[DFT (PBEsol)] Sc2RuZn2 (space group I4/mmm), Cu substituting for Zn, 1 in 10: substitution energy = -0.17 eV
[r2SCAN meta-GGA] Ti₄GaGeN₂ (space group #187), Sn at the Ga position (Sn_Ga), 1 in 4 (remark: doubtful): substitution energy = 0.52 eV
[DFT (PBEsol)] intermetallic BaCoGa₆ (space group #123), Ru at the Co position (Ru_Co), 1 in 4: substitution energy = 0.12 eV
[optB88-vdW] NbW₂S₃Te₃ (space group #8), N at the S position (N_S) (site 2 of 3), 1 in 9 (remark: doubtful: it includes the strain energy of another functional's geometry): substitution energy = 1.22 eV
[r2SCAN meta-GGA] La3NiInS7 (space group P63), Sb substituting for S (site 1 of 3), 1 in 14 (remark: not the ground state): substitution energy = 4.21 eV
[r2SCAN meta-GGA] intermetallic LaSc₂In₃ (space group #123), Mn at the Sc position (Mn_Sc), 1 in 8 (remark: doubtful): substitution energy = 0.95 eV
[r2SCAN meta-GGA] Y8GaGe3Te4 (space group R-3m), Sn substituting for Ge, 1 in 6: substitution energy = 0.64 eV
[WC] Cs₃CdBr₅ (cesium cadmium bromide) (space group #140), Al at the Cd position (Al_Cd), 1 in 4: substitution energy = 0.96 eV